DFT results

Crystal; System; Theory; Remark; Result
gaseous GaMe2⁻; singlet, anion of: dimethylgallium; ωB97X-D3(BJ); -; "r(Ga-C) (center to ligand) 2.093 Å; θ_C-Ga-C 95 °"
gaseous GaEtCl2; name: dichloro(ethyl)gallium; ωB97X-D3(BJ); -; "r(Ga-C) (center to ligand) 1.949 Å; r(Ga-Cl) (center to ligand) 2.136 Å; minimum bond angle θ(C–Ga–Cl) 122 °; max. bond angle C-Ga-Cl 124 °; θ_Cl-Ga-Cl 114 °"
gaseous GaMe(OSiMe3)⁺; singlet, cation of: methyl(trimethylsiloxo)gallium; ωB97X-D3(BJ); -; "r(Ga-C) (center to ligand) 1.900 Å; interatomic distance d(Ga-O) 1.662 Å; ∠C–Ga–O 180 °"
transition state for conversion of Ga(CH₃)₃ and H₂O₂ into Ga(CH₃)₂(OOH) and CH₄ by homogeneous vapor-phase protonolysis; on the singlet surface; ωB97X-D3(BJ); -; "Ga···C separation in the bond undergoing cleavage 2.20 Å; Mayer bond order of the breaking Ga–C bond 0.58; H···O separation in the bond undergoing cleavage 1.22 Å; Mayer bond order of the breaking H–O bond 0.46; forming Ga–O bond length 2.07 Å; Mayer bond index for the forming Ga-O bond 0.44"
transition state for the gas-phase silylation reaction Ga(CH₃)₃ + SiHCl₃ → Ga(SiCl₃)(CH₃)₂ + CH₄; on the singlet surface; ωB97X-D3(BJ); -; "Ga···C separation in the bond undergoing cleavage 2.16 Å; Mayer bond order of the breaking Ga–C bond 0.62; H···Si separation in the bond undergoing cleavage 1.82 Å; Mayer bond order of the breaking H–Si bond 0.41; forming Ga–Si bond length 2.66 Å; Mayer bond index for the forming Ga-Si bond 0.35"
gaseous GaMeCl2; name: dichloro(methyl)gallium; ωB97X-D3(BJ); -; "interatomic distance d(Ga-C) 1.940 Å; r(Ga-Cl) (center to ligand) 2.133 Å; ∠C–Ga–Cl 123 °; θ_Cl-Ga-Cl 114 °"
gaseous GaMe(NHtBu)⁺; singlet, cation of: (tert-butylamido)(methyl)gallium; ωB97X-D3(BJ); -; "r(Ga-C) (center to ligand) 1.905 Å; interatomic distance d(Ga-N) 1.753 Å; ∠C–Ga–N 178 °"
gaseous GaMe3(NHMe2); -; PBE0-D3(BJ); -; "d_Ga-C (central atom-ligand bond) 1.987 Å; d_Ga-N (central atom-ligand bond) 2.177 Å; IAO partial charge of the central Ga atom 0.82 e; Bader charge of the central Ga atom 1.37 e"
gaseous GaMeBr2⁺; doublet, cation of: dibromo(methyl)gallium; ωB97X-D3(BJ); -; "interatomic distance d(Ga-C) 1.918 Å; r(Ga-Br) (center to ligand) 2.325 Å; θ_Br-Ga-Br 78 °; ∠Br–Ga–C 141 °"
gaseous GaMe2(StBu); -; PBE0-D3(BJ); -; "d_Ga-C (central atom-ligand bond) 1.959 Å; d_Ga-S (central atom-ligand bond) 2.196 Å; IAO partial charge of the central Ga atom 0.76 e; Bader charge of the central Ga atom 1.28 e"
gaseous Ga(tBu); name: (tert-butyl)gallium; ωB97X-D3(BJ); -; r(Ga-C) (center to ligand) 2.046 Å
transition state for conversion of Ga(C₂H₅)₃ and CH₃OH into Ga(C₂H₅)₂(CH₃O) and C₂H₆ by homogeneous vapor-phase protonolysis; on the singlet surface; ωB97X-D3(BJ); -; "Ga···C separation in the bond undergoing cleavage 2.21 Å; Mayer bond order of the breaking Ga–C bond 0.57; H···O separation in the bond undergoing cleavage 1.21 Å; Mayer bond order of the breaking H–O bond 0.46; forming Ga–O bond length 2.01 Å; Mayer bond index for the forming Ga-O bond 0.48"
gaseous GaMeCl2⁻; doublet, anion of: dichloro(methyl)gallium; ωB97X-D3(BJ); -; "interatomic distance d(Ga-C) 2.013 Å; r(Ga-Cl) (center to ligand) 2.289 Å; minimum bond angle θ(C–Ga–Cl) 106 °; max. bond angle C-Ga-Cl 107 °; θ_Cl-Ga-Cl 106 °"
gaseous GaMe3(OMe2); -; PBE0-D3(BJ); -; "d_Ga-C (central atom-ligand bond) 1.976 Å; d_Ga-O (central atom-ligand bond) 2.229 Å; IAO partial charge of the central Ga atom 0.87 e; Bader charge of the central Ga atom 1.39 e"
gaseous GaMe(OAc)⁺; singlet, cation of: (acetato)(methyl)gallium; ωB97X-D3(BJ); -; "r(Ga-C) (center to ligand) 1.910 Å; r(Ga-O) (center to ligand) 1.912 Å; ∠C–Ga–O 146 °; θ_O-Ga-O 69 °"
gaseous GaMe2(NMe2); -; PBE0-D3(BJ); -; "d_Ga-C (central atom-ligand bond) 1.956 Å; d_Ga-N (central atom-ligand bond) 1.824 Å; IAO partial charge of the central Ga atom 0.90 e; Bader charge of the central Ga atom 1.40 e"
gaseous GaMe(O2CH)⁺; singlet, cation of: (formato)(methyl)gallium; ωB97X-D3(BJ); -; "r(Ga-C) (center to ligand) 1.910 Å; r(Ga-O) (center to ligand) 1.932 Å; ∠C–Ga–O 146 °; θ_O-Ga-O 68 °"
transition state for gas-phase ligand exchange between Ga(CH₃)₃ and TiCl₄ to give Ga(CH₃)₂Cl and Ti(CH₃)Cl₃; elementary reaction 2 of 2 in the spin-singlet route; ωB97X-D3(BJ); -; "scissile Ga–C bond distance 2.65 Å; bond order (Mayer) of the Ga–C bond broken on going from reactants to products 0.14; scissile Ti–Cl bond distance 2.59 Å; bond order (Mayer) of the Ti–Cl bond broken on going from reactants to products 0.48; Ga-Cl bond distance (bond that forms during the reaction) 2.25 Å; Ga-Cl MBO (bond formed on reaction) 0.72"
gaseous [GaMe2(NEt2)]2; -; PBE0-D3(BJ); -; "d_Ga-C (central atom-ligand bond) 1.972 Å; min. d(Ga-N) (central atom–ligand) 2.030 Å; max. Ga-N bond length (central atom to ligand) 2.040 Å; IAO partial charge of the central Ga atom 0.82 e; Bader charge of the central Ga atom 1.46 e; M–M distance, where M is the central atom 2.891 Å"
gaseous GaMe(OMe)2⁻; doublet, anion of: dimethoxo(methyl)gallium; ωB97X-D3(BJ); -; "r(Ga-C) (center to ligand) 2.013 Å; r(Ga-O) (center to ligand) 1.890 Å; minimum bond angle θ(C–Ga–O) 106 °; max. bond angle C-Ga-O 108 °; θ_O-Ga-O 107 °"
gaseous GaMe2(NHMe); -; PBE0-D3(BJ); -; "d_Ga-C (central atom-ligand bond) 1.956 Å; d_Ga-N (central atom-ligand bond) 1.818 Å; IAO partial charge of the central Ga atom 0.92 e; Bader charge of the central Ga atom 1.41 e"
gaseous GaMe(OSiMe3)⁻; singlet, anion of: methyl(trimethylsiloxo)gallium; ωB97X-D3(BJ); -; "r(Ga-C) (center to ligand) 2.074 Å; interatomic distance d(Ga-O) 1.945 Å; ∠C–Ga–O 94 °"
gaseous Ga(vinyl)⁻; doublet, anion of: vinylgallium; ωB97X-D3(BJ); "more diffuse functions might bind the anion more; the ion is at best metastable"; r(Ga-C) (center to ligand) 2.040 Å
gaseous Ga(CF3)3⁻; doublet, anion of: tris(trifluoromethyl)gallium; ωB97X-D3(BJ); -; "r(Ga-C) (center to ligand) 2.069 Å; smallest C–Ga–C valence angle 106 °; θ_max(C–Ga–C) 107 °"